{"compound": "α-cristobalite SiO2(101) with 4.9 single silanols per nm²", "system": "O atom (in C6H20GeHfN3O3; bonded to Ge and Hf; accepting an H bond from O) of the adsorbed product of the step Ge-O-H* + Hf(NMe2)4 → Ge-O-Hf(NMe2)3* + HNMe2 (earlier: GeCl4 binds at O-H and loses Cl as HCl, then H2O replaces the grafted group's Cl with OH, releasing HCl (three times)), coverage 0.61 per nm²", "method": "r²SCAN+rVV10", "remark": "the product may have lower forms", "O-Ge bond distance [Å]": 1.75, "O-Hf bond distance [Å]": 2.03, "d(H···A) of the H-bond accepted from O [Å]": 1.71, "height above the topmost non-hydrogen atom of the adsorbate-free surface [Å]": 1.0}